Q: What does DFT (LDA) give for In2AsO5 [P-1]?
A: The reciprocal of the direction-averaged inverse hole effective mass is 1.655 m0.

Task: estimate the SCAN result for CsTlTiF6 [P3m1] (remark: doubtful).
Answer: reciprocal of the direction-averaged inverse hole effective mass 2.658 m0

Task: estimate the r²SCAN+D3(BJ) result for BiSb3Se2Te4 [Pm].
Answer: reciprocal of the direction-averaged inverse hole effective mass 0.062 m0

Q: What does WC give for Pb4HfZr3S12 [Pm]?
A: The reciprocal of the direction-averaged inverse hole effective mass is 0.564 m0.

Task: estimate the DFT (LDA) result for YSc2Al2N5 [C2/m].
Answer: reciprocal of the direction-averaged inverse hole effective mass 0.419 m0

Q: What does r²SCAN+D3(BJ) give for BiSb3Se3Te3 [Cm] (remark: doubtful: the gap is so narrow that the bands may be inverted)?
A: The reciprocal of the direction-averaged inverse hole effective mass is 0.190 m0.

Task: estimate the DFT-PBE result for Mg3ZnSi4N8 [P1].
Answer: reciprocal of the direction-averaged inverse hole effective mass 1.222 m0 and ΔH_mix relative to MgSiN2 (Pna21) and ZnSiN2 (Pna21) -1.808 meV atom⁻¹

Q: What does r²SCAN+D3(BJ) give for a sheet of InTe [R3m] (2 layers)?
A: The reciprocal of the direction-averaged inverse hole effective mass is 1.298 m0.

Q: What does DFT-r2SCAN give for Bi2VSbO8 [P-1]?
A: The reciprocal of the direction-averaged inverse hole effective mass is 2.371 m0.

Task: estimate the vdW-DF-C09 result for Hf2ZrS3Se3 [Cm].
Answer: reciprocal of the direction-averaged inverse hole effective mass 0.344 m0

Task: estimate the r²SCAN+D3(BJ) result for CsKF2 [P4/mmm] (remark: doubtful).
Answer: reciprocal of the direction-averaged inverse hole effective mass 1.590 m0

Task: estimate the r²SCAN+D3(BJ) result for Hf2ZrTiS8 [P2/m].
Answer: reciprocal of the direction-averaged inverse hole effective mass 0.739 m0

Task: estimate the DFT-PBE result for Mg2CdZnO4 [Amm2] (remark: doubtful).
Answer: reciprocal of the direction-averaged inverse hole effective mass 2.487 m0

Q: What does DFT-PBEsol give for K4AgAuP2 [C2/m] (remark: doubtful)?
A: The reciprocal of the direction-averaged inverse hole effective mass is 1.617 m0.

Q: What does vdW-DF-cx give for Al4GeO8 [C2/m]?
A: The reciprocal of the direction-averaged inverse hole effective mass is 4.828 m0.

Q: What does PBE+D3 give for InGa2Al3Sb6 [C2]?
A: The reciprocal of the direction-averaged inverse hole effective mass is 0.068 m0.

Q: What does AM05 give for Mg3SiGe2N3P3 [P31m]?
A: The reciprocal of the direction-averaged inverse hole effective mass is 0.360 m0.

Task: estimate the DFT-PBE result for AlGaH6 [Imma].
Answer: reciprocal of the direction-averaged inverse hole effective mass 0.545 m0, GH 29.95 GPa, Young's modulus (Voigt–Reuss–Hill average) 68.72 GPa, maximum zone-centre vibrational frequency of the computational cell 1822 cm-1 and ΔH_mix relative to AlH3 (Fd-3m) and GaH3 (Fd-3m) 12.47 meV atom⁻¹

Q: What does DFT (LDA) give for SnGePCl [Pmn21]?
A: The reciprocal of the direction-averaged inverse hole effective mass is 0.489 m0.

Task: estimate the PBE+D3(BJ) result for In6Ga6TeS2Se9 [P31m].
Answer: reciprocal of the direction-averaged inverse hole effective mass 0.186 m0 and ΔH_mix relative to In2Ga2SSe3 (P3m1) and In2Ga2TeSe3 (P3m1) -4.200 meV atom⁻¹

Task: estimate the DFT-r2SCAN result for antiferrodistortive SrTiO3 (remark: doubtful).
Answer: reciprocal of the direction-averaged inverse hole effective mass 1.422 m0

Q: What does PBE+D3(BJ) give for a free-standing 2D crystal of Bi2Sb2S3Te2Se [Cm] (1 ML) (remark: doubtful)?
A: The reciprocal of the direction-averaged inverse hole effective mass is 0.266 m0.

Task: estimate the DFT (LDA) result for a free-standing 2D crystal of monoclinic InSe [C2/m] (4 monolayers).
Answer: reciprocal of the direction-averaged inverse hole effective mass 1.006 m0

Q: What does mBJ give for Mg2HgZn3O6 [C2] (remark: doubtful)?
A: The reciprocal of the direction-averaged inverse hole effective mass is 1.396 m0.

Q: What does DFT-PBE give for K3NaTa2Nb2O12 [P-4m2] (remark: doubtful)?
A: The reciprocal of the direction-averaged inverse hole effective mass is 1.558 m0.

Q: What does r²SCAN+D3(BJ) give for a sheet of InBr3 [C2/m] (2 layers) (remark: doubtful)?
A: The reciprocal of the direction-averaged inverse hole effective mass is 2.388 m0.

Task: estimate the BLYP+D3 result for Cs2Mg2Br3I3 [P-6m2].
Answer: reciprocal of the direction-averaged inverse hole effective mass 1.078 m0, GH 10.13 GPa, Young's modulus (Voigt–Reuss–Hill average) 25.85 GPa, C11 34.66 GPa, C12 12.58 GPa and C13 8.29 GPa

Q: What does PBEsol+D3 give for Li2BaMgAsPO8 [P3] (remark: doubtful)?
A: The reciprocal of the direction-averaged inverse hole effective mass is 3.089 m0.

Task: estimate the GLLB-SC result for SnPtS4 [C2/m].
Answer: reciprocal of the direction-averaged inverse hole effective mass 0.636 m0

Task: estimate the optB88-vdW result for 1T-HfSe2 [P-3m1].
Answer: reciprocal of the direction-averaged inverse hole effective mass 0.305 m0

Task: estimate the DFT-r2SCAN result for Ge2N2O [Cmc21].
Answer: reciprocal of the direction-averaged inverse hole effective mass 1.395 m0

Q: What does DFT-PBE give for NaLi3S6 [Cm]?
A: The reciprocal of the direction-averaged inverse hole effective mass is 1.556 m0.